DFT results

formula  symmetry  system  method  remark  result
NaTiNBr  No. 160  -  GGA-PBE  -  density of states within about 0.2 eV of the Fermi level 0.333 states/eV per atom; mean Fermi velocity 1.842 10⁵ m/s; spin polarisation near the Fermi level 51.48 %; largest spin moment on one atom 1.018 μB
HfVN2  No. 187  -  GGA-PBEsol  -  density of states within about 0.2 eV of the Fermi level 0.433 states/eV per atom
ScGe2InTe5  P3m1  -  DFT-LDA  doubtful  density of states within about 0.2 eV of the Fermi level 0.152 states/eV per atom
TaNbN2  No. 51  uniaxially strained by +0.5% along [010]  GGA-PBE  -  density of states within about 0.2 eV of the Fermi level 0.186 states/eV per atom; energy relative to the unstrained cell 0.357 meV/atom; uniaxial stress, positive in tension 2.579 GPa
PdNiB2  No. 31  constrained to the FeNiB2 lattice  GGA-PBE  -  density of states within about 0.2 eV of the Fermi level 0.332 states/eV per atom
CuZnO2  R-3m  -  GGA-PBE  -  density of states within about 0.2 eV of the Fermi level 0.548 states/eV per atom; mean Fermi velocity 2.348 10⁵ m/s; spin polarisation near the Fermi level -87.07 %; largest spin moment on one atom 0.586 μB
CaCuP  No. 194  (0001) biaxial strain, ε = -0.5%  optB88-vdW  -  density of states within about 0.2 eV of the Fermi level 0.155 states/eV per atom
Cu2TlSe2  No. 139  constrained to the Ag2TlSe2 lattice  GGA-PBEsol  -  density of states within about 0.2 eV of the Fermi level 0.637 states/eV per atom